lithium niobite (LiNbO2) in P6_3/mmc, substitutional Au on the Li site (Au_Li), 1 in every 8 substituted by PBEsol+DMFT -> maximum long-time d-shell magnetic moment in the paramagnetic phase 0.000 μ_B, maximum short-time (τ = 0) d-shell moment 1.512 μ_B
copper tetraborate (CuB4O7) in Cmcm, substitutional Si on the B site (Si_B) (site 2 of 2), 1 in every 16 substituted by DD-RSH-CAM -> net μ_spin per cell 3 μ_B, largest atomic spin magnetic moment 0.909 μ_B
ZrNbFe2P2 in Pmn2_1 by r²SCAN -> bulk modulus 235 GPa
U2Ir2Sn in P4/mbm by MS0 -> magnetic moment 0.35 Bohr magnetons per atom
ZnFePO5 in P-1 by LDA -> largest atomic spin magnetic moment 3.905 μ_B
MgZrSe2 in P6_3/mmc by PBEsol -> hole conductivity effective mass (directional harmonic mean) 0.348 m_0, modulus of rigidity (Hill average) 53.19 GPa, E_VRH 133.3 GPa, elastic stiffness c11 144.2 GPa, elastic stiffness c12 48.22 GPa
Fe4PtPd3 in Cmmm by PBEsol -> lattice parameter a 5.346 Å, b 7.410 Å, c-axis lattice parameter 5.349 Å
WCrB in Pnma, neutral Cr-on-W antisite defect (Cr_W), 24-atom simulation cell by mBEEF -> N(E) within ~0.4 eV of E_F 0.627 states/eV per atom
CaSn4Se5 in Immm, neutral Sn-site vacancy (V_Sn) (site 2 of 2), 30-atom supercell, referenced to the pure elements by HSE06 (remark: doubtful: it includes the strain energy of another functional's geometry) -> E_form 0.94 eV
AuAsTe in Cm, (010) surface, 8.0 Å film by HSE06 (remark: doubtful: it includes the strain energy of another functional's geometry) -> E_surf 0.64 J m⁻²
Co4W2SiGe3 in Amm2 by LDA -> ΔE_f 0.07 eV per atom
Pd12In3Sb in P4/mmm, neutral H interstitial defect (H_i), 32-atom simulation cell by PBEsol -> N(E) within ~0.4 eV of E_F 0.575 states/eV per atom